Relaxed structures from a DFT study of these cases:
- a Si vacancy with added 2 H near the interface of pseudomorphic Si0.75Ge0.25 on Si(001)
- a Si vacancy near the interface of pseudomorphic Si0.75Ge0.25 on Si(001)

They can include metastable forms and reference structures, such as a clean host or a free molecule. Learned potentials proposed many of the starting structures, and made any amorphous part.

A periodic cell (Ge30H2Si209, charge -2), relaxed in r2SCAN:
241
Lattice="12.174 0 0 0 12.174 0 0 0 32.9198" pbc="T T T"
Si 7.911 0.599 0.693
Si 11.56 1.851 0.697
Si 3.035 3.031 0.715
Si 6.678 4.286 0.696
Ge 10.342 5.475 0.718
Si 1.826 6.68 0.712
Si 5.468 7.923 0.712
Ge 9.12 9.133 0.719
Ge 0.626 10.306 0.695
Si 4.267 11.562 0.72
Ge 0.008 0.022 2.093
Si 3.657 1.213 2.084
Ge 7.307 2.443 2.09
Si 10.967 3.633 2.109
Si 2.406 4.848 2.068
Si 6.102 6.107 2.064
Si 9.747 7.307 2.127
Si 1.226 8.474 2.111
Si 4.854 9.736 2.094
Si 8.468 10.977 2.093
Si 7.908 6.709 3.447
Si 1.861 0.606 3.469
Si 5.465 1.797 3.469
Si 9.162 3.034 3.481
Si 0.602 4.271 3.466
Ge 4.246 5.494 3.45
Si 11.578 7.891 3.483
Si 3.034 9.128 3.469
Si 6.668 10.351 3.469
Ge 10.301 11.566 3.503
Si 6.083 0.002 4.846
Si 7.291 8.515 4.803
Si 10.963 9.706 4.836
Si 2.458 10.966 4.823
Si 9.721 1.249 4.895
Ge 1.21 2.429 4.874
Ge 4.868 3.624 4.89
Ge 8.528 4.877 4.866
Si 0.004 6.073 4.864
Si 3.609 7.317 4.852
Si 7.886 0.654 6.221
Si 1.821 6.676 6.237
Ge 5.477 7.881 6.219
Ge 9.13 9.073 6.22
Ge 0.609 10.367 6.224
Si 4.249 11.609 6.199
Si 11.535 1.826 6.277
Si 3.026 3.044 6.294
Si 6.704 4.251 6.279
Si 10.383 5.46 6.261
Si 3.657 1.213 7.621
Si 7.301 2.437 7.638
Si 10.953 3.643 7.648
Si 2.433 4.871 7.64
Si 6.074 6.052 7.643
Si 9.711 7.234 7.638
Si 1.193 8.499 7.583
Ge 4.875 9.789 7.605
Ge 8.542 10.992 7.605
Si 12.172 0.027 7.652
Si 1.833 0.632 8.998
Si 5.459 1.866 8.989
Si 9.118 3.051 9.015
Si 0.609 4.261 9.009
Si 4.266 5.421 9.012
Si 7.901 6.62 9.002
Ge 11.55 7.903 9.015
Ge 2.987 9.144 8.994
Si 6.716 10.385 8.986
Si 10.372 11.578 9.034
Ge 7.318 8.531 10.332
Ge 6.117 0.04 10.383
Si 9.721 1.218 10.374
Si 1.259 2.456 10.375
Si 4.925 3.647 10.425
Si 8.385 4.797 10.416
Si 0.013 6.062 10.405
Ge 3.633 7.27 10.389
Si 10.947 9.756 10.418
Si 2.381 10.987 10.382
Ge 11.585 1.801 11.749
Ge 10.278 5.481 11.719
Si 5.476 7.955 11.706
Si 7.946 0.643 11.807
Si 3.056 3.078 11.757
Si 1.811 6.649 11.806
Si 9.124 9.149 11.779
Si 0.608 10.336 11.773
Ge 4.222 11.586 11.777
Si 6.586 4.414 11.891
H 5.905 6.722 12.406
Si 3.615 1.261 13.146
Si 7.286 2.509 13.071
Si 9.688 7.318 13.132
Si 1.251 8.516 13.123
Si 8.528 10.967 13.148
Ge 10.942 3.66 13.186
Si 2.504 4.874 13.19
Ge 4.882 9.71 13.189
Si 0.011 12.134 13.162
H 6.693 6.309 14.002
Si 4.441 5.516 14.38
Si 1.835 0.569 14.513
Ge 5.485 1.857 14.519
Si 9.057 3.073 14.516
Si 0.662 4.259 14.492
Ge 11.552 7.936 14.496
Si 10.351 11.553 14.514
Si 7.978 6.737 14.632
Si 3.035 9.068 14.562
Si 6.738 10.357 14.556
Ge 9.712 1.231 15.893
Ge 1.238 2.424 15.906
Si 4.848 3.742 15.864
Si 8.539 4.876 15.937
Ge 0.038 6.065 15.919
Si 3.682 7.207 15.853
Si 10.952 9.767 15.916
Si 2.441 10.926 15.887
Si 6.081 12.167 15.906
Si 7.336 8.556 15.951
Si 5.468 7.907 17.243
Si 7.878 0.6 17.293
Si 11.56 1.83 17.296
Si 3.102 3.051 17.274
Si 6.678 4.274 17.255
Si 10.354 5.457 17.3
Si 1.885 6.718 17.288
Si 9.148 9.157 17.304
Si 0.615 10.353 17.268
Si 4.256 11.551 17.261
Si 3.656 1.211 18.63
Si 7.291 2.449 18.627
Si 2.449 4.867 18.634
Si 6.092 6.097 18.625
Si 9.749 7.305 18.641
Si 1.218 8.525 18.64
Si 4.865 9.725 18.622
Si 0.002 12.172 18.639
Si 10.963 3.647 18.665
Si 8.522 10.969 18.663
Si 1.831 0.607 19.999
Si 5.477 1.822 19.998
Si 9.12 3.041 20.002
Si 0.626 4.262 20.003
Si 4.27 5.481 19.996
Si 7.914 6.7 19.996
Si 11.569 7.919 20.005
Si 3.043 9.135 19.999
Si 6.686 10.341 19.998
Si 10.353 11.572 20.012
Si 9.739 1.222 21.369
Si 1.224 2.434 21.363
Si 4.872 3.653 21.358
Si 8.521 4.872 21.359
Si 0.007 6.088 21.36
Si 3.653 7.305 21.358
Si 7.303 8.521 21.363
Si 10.952 9.739 21.368
Si 2.434 10.956 21.364
Si 6.087 12.172 21.36
Si 7.912 0.604 22.724
Si 11.568 1.831 22.724
Si 3.048 3.045 22.723
Si 6.696 4.26 22.722
Si 10.351 5.478 22.718
Si 1.829 6.698 22.723
Si 5.477 7.912 22.723
Si 9.126 9.133 22.728
Si 0.608 10.347 22.724
Si 4.261 11.567 22.723
Si -0.001 0.001 24.085
Si 3.654 1.219 24.085
Si 7.305 2.433 24.083
Si 10.957 3.655 24.087
Si 2.434 4.87 24.084
Si 6.086 6.085 24.084
Si 9.739 7.303 24.083
Si 1.216 8.522 24.087
Si 4.869 9.739 24.083
Si 8.519 10.956 24.091
Si 1.825 0.611 25.446
Si 5.479 1.825 25.446
Si 9.13 3.041 25.446
Si 0.609 4.264 25.448
Si 4.26 5.478 25.445
Si 7.914 6.692 25.445
Si 11.563 7.912 25.448
Si 3.043 9.132 25.446
Si 6.692 10.347 25.449
Si 10.348 11.566 25.449
Si 6.083 -0.001 26.811
Si 9.738 1.218 26.811
Si 1.217 2.437 26.809
Si 4.868 3.651 26.806
Si 8.518 4.865 26.808
Si 12.171 6.087 26.811
Si 3.651 7.305 26.805
Si 7.305 8.519 26.806
Si 10.956 9.739 26.809
Si 2.434 10.959 26.807
Si 7.909 0.607 28.17
Si 11.566 1.828 28.172
Si 3.044 3.045 28.17
Si 6.691 4.257 28.171
Si 10.344 5.472 28.17
Si 1.826 6.698 28.168
Si 5.478 7.909 28.164
Si 9.129 9.131 28.17
Si 0.61 10.349 28.168
Si 4.257 11.567 28.173
Si 0.003 0.001 29.53
Si 3.649 1.22 29.536
Si 7.297 2.43 29.535
Si 10.954 3.651 29.54
Si 2.434 4.872 29.53
Si 6.077 6.083 29.53
Si 9.732 7.299 29.527
Si 1.22 8.524 29.53
Si 4.871 9.734 29.524
Si 8.519 10.958 29.533
Si 1.826 0.608 30.898
Si 5.472 1.826 30.904
Si 9.122 3.038 30.896
Si 0.613 4.262 30.894
Si 4.254 5.479 30.901
Si 7.901 6.695 30.887
Si 11.562 7.907 30.88
Si 3.052 9.124 30.891
Si 6.69 10.348 30.891
Si 10.349 11.571 30.889
Si 8.493 4.865 32.243
Si 0.016 6.095 32.247
Si 7.274 8.514 32.247
Si 10.951 9.733 32.224
Si 2.47 10.958 32.245
Si 9.739 1.216 32.263
Si 1.216 2.436 32.259
Si 4.855 3.653 32.268
Si 3.647 7.303 32.271
Si 6.084 12.169 32.262

A periodic cell (Ge30H2Si209, charge -2), relaxed in r2SCAN:
241
Lattice="12.174 0 0 0 12.174 0 0 0 32.9198" pbc="T T T"
Si 7.917 0.6 0.69
Si 11.567 1.853 0.698
Si 3.042 3.032 0.715
Si 6.683 4.287 0.695
Ge 10.347 5.476 0.718
Si 1.832 6.681 0.713
Si 5.473 7.925 0.712
Ge 9.125 9.134 0.72
Ge 0.631 10.309 0.696
Si 4.275 11.563 0.718
Ge 0.015 0.025 2.095
Si 3.667 1.214 2.081
Ge 7.315 2.444 2.089
Si 10.973 3.635 2.109
Si 2.412 4.849 2.068
Si 6.109 6.108 2.063
Si 9.754 7.308 2.127
Si 1.232 8.477 2.11
Si 4.86 9.738 2.094
Si 8.474 10.98 2.091
Ge 4.254 5.495 3.448
Si 7.915 6.711 3.447
Si 1.873 0.607 3.467
Si 5.473 1.8 3.467
Si 9.168 3.036 3.482
Si 0.608 4.274 3.466
Si 11.586 7.893 3.483
Si 3.041 9.132 3.47
Si 6.675 10.353 3.468
Ge 10.305 11.571 3.502
Si 6.093 0.006 4.844
Si 7.299 8.518 4.801
Si 10.971 9.711 4.833
Si 2.467 10.97 4.827
Si 9.727 1.252 4.897
Ge 1.221 2.429 4.868
Ge 4.877 3.626 4.888
Ge 8.536 4.88 4.866
Si 0.012 6.075 4.866
Si 3.618 7.32 4.85
Si 7.892 0.657 6.225
Si 1.831 6.679 6.237
Ge 5.484 7.885 6.218
Ge 9.139 9.078 6.215
Ge 0.614 10.374 6.224
Si 4.261 11.615 6.2
Si 11.548 1.827 6.271
Si 3.034 3.047 6.291
Si 6.712 4.255 6.279
Si 10.39 5.465 6.261
Si 3.668 1.224 7.624
Si 7.307 2.442 7.641
Si 10.97 3.645 7.64
Si 2.445 4.874 7.64
Si 6.086 6.057 7.642
Si 9.72 7.242 7.634
Si 1.2 8.504 7.578
Ge 4.885 9.793 7.605
Ge 8.55 10.995 7.606
Si 0.002 0.031 7.654
Si 1.842 0.637 8.994
Si 5.468 1.88 9.003
Si 9.14 3.046 9.002
Si 0.621 4.268 9.007
Si 4.28 5.427 9.012
Si 7.911 6.631 8.999
Ge 11.559 7.912 9.01
Ge 2.992 9.154 8.989
Si 6.725 10.382 8.988
Si 10.377 11.579 9.038
Ge 7.332 8.533 10.343
Ge 6.127 0.043 10.381
Si 9.728 1.221 10.378
Si 1.27 2.461 10.37
Si 4.961 3.673 10.441
Si 8.444 4.809 10.391
Si 0.021 6.07 10.399
Ge 3.646 7.281 10.38
Si 10.949 9.755 10.422
Si 2.383 10.994 10.379
Ge 11.596 1.807 11.749
Si 3.08 3.075 11.748
Ge 10.299 5.514 11.73
Si 5.478 7.973 11.704
Si 7.949 0.642 11.812
Si 1.815 6.682 11.791
Si 9.141 9.131 11.794
Si 0.61 10.344 11.77
Ge 4.226 11.595 11.77
Si 6.683 4.429 11.874
H 5.941 6.79 12.463
Si 3.616 1.261 13.148
Si 7.31 2.513 13.079
Si 2.439 4.864 13.148
Si 1.239 8.526 13.129
Si 8.529 10.959 13.143
Ge 10.932 3.665 13.176
Si 9.636 7.298 13.18
Ge 4.882 9.727 13.188
Si 0.007 12.138 13.162
H 5.411 5.863 13.933
Si 7.744 6.604 14.388
Si 1.83 0.576 14.511
Ge 5.498 1.839 14.51
Si 9.064 3.083 14.534
Si 0.632 4.259 14.511
Ge 11.531 7.94 14.482
Si 10.348 11.551 14.514
Si 4.164 5.452 14.631
Si 3.022 9.1 14.552
Si 6.747 10.327 14.558
Si 7.335 8.435 15.84
Ge 9.71 1.228 15.892
Ge 1.223 2.419 15.911
Si 8.497 4.939 15.86
Ge 12.172 6.075 15.919
Si 10.935 9.758 15.914
Si 2.429 10.94 15.896
Si 6.093 12.145 15.902
Si 4.857 3.65 15.951
Si 3.619 7.304 15.951
Si 5.5 7.916 17.242
Si 7.88 0.593 17.294
Si 11.547 1.827 17.303
Si 3.062 3.031 17.314
Si 6.709 4.281 17.257
Si 10.304 5.449 17.278
Si 1.823 6.709 17.323
Si 9.098 9.125 17.251
Si 0.597 10.354 17.267
Si 4.258 11.55 17.258
Si 3.655 1.194 18.647
Si 7.298 2.446 18.627
Si 6.081 6.093 18.625
Si 9.731 7.305 18.62
Si 4.874 9.727 18.622
Si 8.518 10.943 18.639
Si 12.167 12.171 18.644
Si 10.95 3.655 18.655
Si 2.434 4.865 18.658
Si 1.202 8.537 18.654
Si 1.822 0.6 20.005
Si 5.482 1.824 19.999
Si 9.122 3.037 20.004
Si 0.605 4.255 20.012
Si 4.265 5.481 20.003
Si 7.908 6.698 19.99
Si 11.546 7.914 19.998
Si 3.047 9.133 19.996
Si 6.69 10.343 19.998
Si 10.34 11.561 20.005
Si 9.737 1.215 21.364
Si 1.219 2.429 21.368
Si 4.869 3.65 21.362
Si 8.515 4.871 21.356
Si 12.168 6.089 21.361
Si 3.649 7.305 21.362
Si 7.299 8.518 21.36
Si 10.947 9.737 21.367
Si 2.435 10.952 21.366
Si 6.089 12.171 21.361
Si 7.913 0.604 22.725
Si 11.563 1.825 22.724
Si 3.045 3.041 22.725
Si 6.695 4.259 22.723
Si 10.342 5.476 22.72
Si 1.822 6.697 22.721
Si 5.476 7.911 22.724
Si 9.123 9.129 22.727
Si 0.606 10.344 22.724
Si 4.262 11.566 22.724
Si 3.654 1.217 24.088
Si 7.305 2.432 24.084
Si 10.955 3.652 24.086
Si 2.432 4.87 24.082
Si 6.085 6.085 24.085
Si 9.737 7.301 24.085
Si 1.215 8.52 24.088
Si 4.869 9.739 24.084
Si 8.52 10.954 24.091
Si 12.173 12.172 24.085
Si 1.825 0.609 25.446
Si 5.48 1.823 25.447
Si 9.13 3.04 25.447
Si 0.608 4.262 25.446
Si 4.258 5.477 25.444
Si 7.912 6.691 25.447
Si 11.563 7.911 25.448
Si 3.043 9.131 25.445
Si 6.693 10.345 25.449
Si 10.348 11.564 25.45
Si 9.74 1.217 26.812
Si 1.217 2.437 26.808
Si 4.87 3.65 26.805
Si 8.519 4.864 26.809
Si 0 6.086 26.809
Si 3.652 7.304 26.805
Si 7.306 8.518 26.808
Si 10.957 9.738 26.81
Si 2.436 10.958 26.807
Si 6.086 12.172 26.811
Si 7.912 0.606 28.171
Si 11.568 1.828 28.173
Si 3.046 3.044 28.168
Si 6.692 4.256 28.171
Si 10.346 5.472 28.169
Si 1.828 6.697 28.168
Si 5.479 7.908 28.165
Si 9.131 9.13 28.171
Si 0.612 10.348 28.168
Si 4.26 11.565 28.172
Si 0.007 0 29.53
Si 3.653 1.22 29.535
Si 7.3 2.43 29.535
Si 10.957 3.652 29.539
Si 2.439 4.872 29.529
Si 6.08 6.082 29.53
Si 9.736 7.299 29.527
Si 1.223 8.524 29.531
Si 4.874 9.734 29.525
Si 8.524 10.957 29.534
Si 1.83 0.609 30.897
Si 5.476 1.826 30.903
Si 9.126 3.039 30.895
Si 0.618 4.263 30.892
Si 4.258 5.479 30.901
Si 7.905 6.695 30.886
Si 11.566 7.907 30.88
Si 3.056 9.125 30.892
Si 6.695 10.347 30.89
Si 10.354 11.572 30.889
Si 8.498 4.866 32.242
Si 0.022 6.096 32.248
Si 7.279 8.514 32.247
Si 10.956 9.734 32.225
Si 2.476 10.96 32.245
Si 9.745 1.217 32.263
Si 1.222 2.437 32.258
Si 4.86 3.653 32.267
Si 3.652 7.303 32.271
Si 6.09 12.169 32.259

A periodic cell (Ge30H2Si209, charge -1, net moment 1 μB), relaxed in r2SCAN:
241
Lattice="12.174 0 0 0 12.174 0 0 0 32.9198" pbc="T T T"
Si 7.924 0.594 0.697
Si 11.572 1.85 0.699
Si 3.046 3.028 0.716
Si 6.688 4.281 0.697
Ge 10.351 5.472 0.721
Si 1.837 6.68 0.711
Si 5.478 7.92 0.711
Ge 9.13 9.13 0.719
Ge 0.637 10.306 0.697
Si 4.279 11.559 0.719
Ge 0.026 0.023 2.095
Si 3.673 1.209 2.085
Ge 7.32 2.438 2.092
Si 10.98 3.63 2.112
Si 2.419 4.848 2.067
Si 6.116 6.104 2.063
Si 9.761 7.306 2.127
Si 1.24 8.474 2.111
Si 4.869 9.732 2.092
Si 8.488 10.972 2.097
Ge 4.261 5.49 3.447
Si 7.923 6.704 3.446
Si 1.882 0.602 3.474
Si 5.481 1.788 3.472
Si 9.176 3.024 3.484
Si 0.617 4.272 3.466
Si 11.595 7.889 3.484
Si 3.052 9.122 3.469
Si 6.685 10.342 3.467
Ge 10.326 11.557 3.508
Si 7.31 8.509 4.803
Si 10.998 9.7 4.847
Si 2.478 10.957 4.827
Si 6.101 12.163 4.847
Si 9.738 1.236 4.898
Ge 1.236 2.432 4.87
Ge 4.885 3.62 4.886
Ge 8.548 4.872 4.863
Si 0.023 6.074 4.866
Si 3.63 7.311 4.852
Si 7.905 0.625 6.226
Si 1.841 6.676 6.238
Ge 5.496 7.874 6.22
Ge 9.154 9.074 6.212
Ge 0.651 10.346 6.249
Si 4.273 11.584 6.203
Si 11.564 1.814 6.263
Si 3.049 3.048 6.298
Si 6.723 4.246 6.272
Si 10.4 5.462 6.258
Si 0.02 0.02 7.646
Si 3.661 1.196 7.605
Si 7.319 2.424 7.618
Si 10.994 3.638 7.626
Si 2.457 4.882 7.646
Si 6.101 6.044 7.641
Si 9.741 7.246 7.63
Si 1.258 8.482 7.623
Ge 4.895 9.767 7.625
Ge 8.55 10.964 7.627
Si 1.851 0.613 8.998
Si 5.481 1.804 8.954
Si 9.166 3.01 8.969
Si 0.633 4.264 9.01
Si 4.287 5.454 9.022
Si 7.922 6.656 8.989
Ge 11.58 7.909 9.011
Si 6.73 10.324 9.021
Si 10.395 11.57 9.023
Ge 3.067 9.082 9.073
Si 4.862 3.588 10.331
Si 8.541 4.821 10.309
Ge 6.128 0.003 10.381
Si 9.743 1.204 10.368
Si 1.266 2.444 10.364
Si 0.055 6.078 10.4
Ge 7.312 8.486 10.425
Si 10.983 9.765 10.41
Si 2.409 10.967 10.381
Ge 3.829 7.248 10.556
Si 6.731 4.14 11.619
Ge 11.594 1.801 11.748
Ge 10.327 5.528 11.741
Si 7.958 0.617 11.789
Si 3.057 3.048 11.762
Si 1.855 6.679 11.796
Si 9.169 9.166 11.763
Si 0.63 10.343 11.772
Ge 4.24 11.558 11.78
Si 5.722 7.725 12.048
H 6.337 5.366 12.359
Si 3.611 1.231 13.147
Si 7.315 2.441 13.12
Si 1.251 8.523 13.13
Ge 10.929 3.662 13.171
Si 2.413 4.851 13.154
Si 9.661 7.351 13.15
Ge 4.92 9.676 13.178
Si 8.531 10.962 13.15
Si 0.01 12.136 13.162
H 5.316 5.858 13.858
Si 7.709 6.795 14.326
Si 1.821 0.58 14.519
Ge 5.46 1.85 14.525
Si 9.056 3.117 14.532
Si 0.611 4.257 14.52
Ge 11.541 7.956 14.491
Si 3.034 9.115 14.546
Si 10.343 11.575 14.513
Si 4.126 5.448 14.64
Si 6.725 10.389 14.565
Si 8.414 5.008 15.783
Si 6.077 0.007 15.923
Ge 9.695 1.254 15.895
Ge 1.208 2.422 15.917
Ge 12.158 6.084 15.919
Si 3.606 7.318 15.947
Si 7.312 8.525 15.866
Si 10.931 9.781 15.914
Si 2.425 10.945 15.896
Si 4.832 3.662 15.961
Si 6.69 4.307 17.245
Si 10.248 5.484 17.231
Si 5.48 7.933 17.247
Si 7.87 0.62 17.302
Si 11.531 1.843 17.307
Si 3.04 3.039 17.322
Si 1.812 6.718 17.324
Si 9.105 9.147 17.263
Si 0.591 10.369 17.267
Si 4.242 11.567 17.267
Si 12.154 0.01 18.645
Si 7.288 2.475 18.625
Si 10.911 3.686 18.626
Si 6.069 6.111 18.626
Si 9.717 7.317 18.619
Si 4.858 9.743 18.628
Si 8.503 10.964 18.642
Si 3.639 1.207 18.655
Si 2.419 4.879 18.66
Si 1.189 8.549 18.653
Si 1.806 0.614 20.009
Si 5.47 1.845 19.996
Si 9.109 3.058 20.003
Si 0.574 4.277 19.995
Si 4.253 5.494 20.003
Si 7.895 6.714 19.992
Si 11.536 7.923 19.998
Si 3.031 9.146 19.998
Si 6.677 10.357 20
Si 10.328 11.573 20.004
Si 6.079 0.015 21.358
Si 9.724 1.23 21.361
Si 1.195 2.45 21.357
Si 4.857 3.665 21.363
Si 8.505 4.887 21.359
Si 12.156 6.102 21.362
Si 3.638 7.319 21.362
Si 7.288 8.533 21.363
Si 10.935 9.747 21.365
Si 2.422 10.965 21.368
Si 7.902 0.616 22.725
Si 11.55 1.835 22.724
Si 3.027 3.056 22.717
Si 6.684 4.271 22.724
Si 10.333 5.489 22.723
Si 1.812 6.707 22.722
Si 5.465 7.923 22.724
Si 9.113 9.139 22.728
Si 0.593 10.352 22.724
Si 4.252 11.58 22.721
Si 12.163 0.008 24.084
Si 3.64 1.23 24.081
Si 7.296 2.443 24.084
Si 10.945 3.662 24.086
Si 2.423 4.88 24.083
Si 6.077 6.096 24.086
Si 9.728 7.312 24.087
Si 1.206 8.53 24.087
Si 4.861 9.752 24.083
Si 8.511 10.966 24.09
Si 1.817 0.617 25.444
Si 5.469 1.833 25.443
Si 9.122 3.048 25.448
Si 0.6 4.269 25.446
Si 4.252 5.484 25.445
Si 7.905 6.699 25.448
Si 11.556 7.918 25.449
Si 3.036 9.14 25.444
Si 6.686 10.354 25.449
Si 10.34 11.572 25.45
Si 6.079 0.007 26.808
Si 9.735 1.224 26.813
Si 1.212 2.443 26.808
Si 4.864 3.657 26.806
Si 8.514 4.871 26.81
Si 12.168 6.092 26.812
Si 3.647 7.312 26.804
Si 7.301 8.527 26.808
Si 10.952 9.745 26.811
Si 2.43 10.966 26.806
Si 7.906 0.611 28.17
Si 11.564 1.832 28.173
Si 3.043 3.047 28.169
Si 6.689 4.26 28.171
Si 10.342 5.476 28.171
Si 1.825 6.701 28.168
Si 5.476 7.913 28.164
Si 9.127 9.134 28.172
Si 0.609 10.352 28.168
Si 4.256 11.57 28.171
Si 0.006 0.004 29.531
Si 3.653 1.223 29.536
Si 7.299 2.434 29.536
Si 10.956 3.655 29.54
Si 2.437 4.875 29.529
Si 6.08 6.086 29.53
Si 9.734 7.303 29.528
Si 1.222 8.527 29.531
Si 4.873 9.738 29.524
Si 8.521 10.962 29.534
Si 1.831 0.609 30.897
Si 5.477 1.825 30.906
Si 9.127 3.038 30.897
Si 0.618 4.264 30.894
Si 4.259 5.478 30.901
Si 7.905 6.695 30.887
Si 11.567 7.908 30.881
Si 3.057 9.125 30.891
Si 6.695 10.348 30.891
Si 10.354 11.572 30.889
Si 8.501 4.865 32.244
Si 0.024 6.096 32.249
Si 7.282 8.514 32.247
Si 10.96 9.735 32.226
Si 2.479 10.959 32.245
Si 9.748 1.217 32.265
Si 1.226 2.437 32.259
Si 4.863 3.652 32.269
Si 3.656 7.303 32.269
Si 6.094 12.169 32.264
